DFT results

Crystal & Space group & Theory & Remark & Result \\
\hline
PtRu & P4/nmm, #129 & HSE06 & - & average volume per atom 14.2 Å³/atom \\
Pd2AgAs & Fm-3m & r²SCAN+rVV10 & - & enthalpy of formation -0.15 eV atom⁻¹ \\
CoMn$_2$Ge & F$\bar{4}$3m, #216 & MACE-MPA-0 (machine-learned potential) & without LO-TO splitting & highest optical phonon frequency at Γ 241 cm-1 \\
Sr2CuZnO4 & P4/mmm & r2SCAN & - & average DOS within approximately ±0.2 eV of the Fermi level 0.084 states/eV per atom \\
Zn$_2$ZrMg & Fm$\bar{3}$m, #225 & r2SCAN & - & average volume per atom 17.5 Å³/atom \\
LiNbO3-type MgTiO3 & R3c & PET-OMAD-S (machine-learned potential) & - & G$_{VRH}$ 77.59 GPa; Hill Young's modulus E$_H$ 201.5 GPa; stiffness matrix element C11 306.7 GPa; stiffness matrix element C12 129.4 GPa; stiffness matrix element C13 99.69 GPa; stiffness matrix element C33 246.6 GPa \\
AuScS$_2$ & R3m, #160 & mBJ & - & electron effective mass 0.56 mₑ \\
SnPb$_3$Se$_4$ & R$\bar{3}$m, #166 & SOGGA11 & - & enthalpy of formation -0.48 eV atom⁻¹ \\